Task: estimate the PET-OMat-S (machine-learned potential) result for the Sn_Ga defect (next to 4 Co and 4 Fe) in Ga4Co3Fe [P4/mmm, #123] (site fraction 1/16).
Answer: energy of substitution 1.05 eV

Task: estimate the PET-MAD-S 1.6+D3(BJ) (machine-learned potential) result for S substituting for P in Zn2Sn2PAs3 [C2] (1 in 4).
Answer: energy of substitution -0.40 eV

Task: estimate the optB86b-vdW result for the As_S defect (site 2 of 4) in Bi4SnS7 [P-3m1, #164] (site fraction 1/21) (remark: doubtful: it includes the strain energy of another functional's geometry).
Answer: energy of substitution 1.48 eV

Task: estimate the DFT-HSE06 result for the Ta_W defect in WScRa2O6 [Fm-3m, #225] (site fraction 1/4) (remark: doubtful: it includes the strain energy of another functional's geometry).
Answer: energy of substitution -3.86 eV